Simulation summary

According to r²SCAN, the Mn-Fe-Ru compound Mn2FeRu5 (space group P4/mmm, tetragonal) has a ΔHf of 0.01 eV per atom. At the r²SCAN level, Ir2SnTe (iridium tin telluride) (space group Pmmn, orthorhombic) shows a ΔHf of -0.11 eV per atom. According to r²SCAN, TaNb5C6 (tantalum niobium carbide) (space group P6_3/mcm, hexagonal) has a ΔHf of -0.64 eV per atom. According to r2SCAN+rVV10, Nb4InBi (space group P4mm) has a crystal density of 9.11 g/cm^3, a decomposition energy (negative if stable) of 143 meV atom⁻¹, a cohesive energy per atom of 5.33 eV per atom and a DOS at the Fermi level of 0.72 per eV per atom.